First-principles data

[MACE-MPA-0 (machine-learned potential)] CoFe in Pm-3m: VRH shear modulus G = 111.7 GPa, Hill Young's modulus EH = 285.1 GPa, ΔE relative to P-6m2 = -133.0 meV atom⁻¹, Poisson's ratio νH in the Hill approximation = 0.276, vL (polycrystal) = 6.648 km s⁻¹, transverse wave speed cT in a polycrystalline solid = 3.697 km s⁻¹
[rigid-ion Morse (force field)] Ba3Zr2SnO9 in P4/mmm: VRH shear modulus G = 100.9 GPa, Hill Young's modulus EH = 253.1 GPa, Poisson's ratio νH in the Hill approximation = 0.254, vL (polycrystal) = 6.850 km s⁻¹, transverse wave speed cT in a polycrystalline solid = 3.933 km s⁻¹, Debye temperature from elastic wave velocities = 532.8 K
[WC] ZnSiTe3 in R3c: VRH shear modulus G = 14.42 GPa, Hill Young's modulus EH = 40.15 GPa, c11 = 87.60 GPa, c12 = 55.51 GPa, c13 = 44.83 GPa, c33 = 93.19 GPa
[DFT (PBEsol)] YScIn2N4 in Pmmm: VRH shear modulus G = 113.3 GPa, Hill Young's modulus EH = 279.3 GPa, Poisson's ratio νH in the Hill approximation = 0.233, vL (polycrystal) = 6.893 km s⁻¹, transverse wave speed cT in a polycrystalline solid = 4.068 km s⁻¹, Debye temperature from elastic wave velocities = 574.9 K